Calculated properties

SevenNet-0 (machine-learned potential) predicts that yttrium scandium aluminum nitride (YScAl2N4) (P2/m, no. 10) (-1.5% equibiaxial strain in (001)) has a frequency of the lowest Γ-point optical mode (negative values denote imaginary frequencies) of 107.5 1/cm.

DFT (PBEsol) predicts that the Ni-Mo compound NiMo2 (I4/mmm, no. 139) has a frequency of the lowest Γ-point optical mode (negative values denote imaginary frequencies) of 137.3 1/cm.

MACE-MPA-0 (machine-learned potential) gives TiSiC2 (P3m1, no. 156) ((11-20)-plane biaxial strain: +1.6%, cell clamped out of plane) a frequency of the lowest Γ-point optical mode (negative values denote imaginary frequencies) of 187.8 1/cm.

GFN1-xTB (tight binding) gives B2NAs (P-6m2) (remark: doubtful: it relaxed to a cell whose proportions differ from the given one's by over 8%) a frequency of the lowest Γ-point optical mode (negative values denote imaginary frequencies) of -429.2 1/cm.

DFT (PBEsol) predicts that ordered InGa0.5Al0.5O3 (P-6m2, no. 187) (-2% equibiaxial strain in (11-20)) has a frequency of the lowest Γ-point optical mode (negative values denote imaginary frequencies) of 87.31 1/cm, a mean electronic dielectric constant ε_∞ of 4.177 and an orientationally averaged refractive index in the long-wavelength limit of 2.044.

DFT-LDA gives α-SnO (P4/nmm, no. 129) (-1.5% equibiaxial strain in (001)) a frequency of the lowest Γ-point optical mode (negative values denote imaginary frequencies) of 122.0 1/cm.

DFT (PBEsol) gives actinium hydride (AcH2) (Fm-3m, no. 225) a frequency of the lowest Γ-point optical mode (negative values denote imaginary frequencies) of 814.6 1/cm.

PBE+D3(BJ) predicts that Hg6S5Se (P-4m2) has a frequency of the lowest Γ-point optical mode (negative values denote imaginary frequencies) of 15.39 1/cm.

PBE+D3(BJ) predicts that t-Te (+3% [1-100] uniaxial strain, lateral dimensions fixed) has a frequency of the lowest Γ-point optical mode (negative values denote imaginary frequencies) of 79.35 1/cm.

optB88-vdW predicts that the Li-Ir-Ga compound Li2IrGa (F-43m, no. 216) has a frequency of the lowest Γ-point optical mode (negative values denote imaginary frequencies) of 169.2 1/cm.

PBEsol+SOC gives ZrO2 (P42/nmc) a frequency of the lowest Γ-point optical mode (negative values denote imaginary frequencies) of 114.9 1/cm.

SevenNet-l3i5 (machine-learned potential) predicts that the Ta-Ni-In compound TaNiIn2 (I4/mmm, no. 139) has a frequency of the lowest Γ-point optical mode (negative values denote imaginary frequencies) of -78.68 1/cm.